Compound; Case; Theory; Remark; Bader effective charge of silicon in the ground state [e]; Difference between the highest and lowest initial-state Si 2p3/2 shifts of like atoms [eV]
α-cristobalite SiO2(101) with 4.9 single silanols per nm²; "Si atom (in C6H18ClSb2Si2; bonded to 3 C and Sb; one of 2 alike) of the adsorbed product of the step O-SbCl2* + Sb(SiMe3)3 → O-SbCl(Sb(SiMe3)2)* + SiMe3Cl (earlier: SbCl3 binds at O-H and loses Cl as HCl), coverage 0.61 per nm²"; r²SCAN on r²SCAN+rVV10 geometries; the product may have lower forms; 2.33; 0.17